DFT results

## La3Ag4Sn4 (No. 12), Y dopant on a La site (6-fold site), 1 out of 9
MACE-MPA-0 (machine-learned potential) results
substitution energy: 0.44 eV